| Formula | Case | Method | Remark | out-of-plane IR intensity per cell [km/mol] |
|---|---|---|---|---|
| otherwise H-covered Si(110) | band of the rock of CH3 bonded to Si (2 modes per cell) at the reacting site after the step SiH3CH3(g) → SiH3* + CH3* (at two bonded surface atoms (bare Si and bare Si)), 1.3 nm² cell | r2SCAN+rVV10 | not checked against measurements; the product may have lower forms | 0.2 |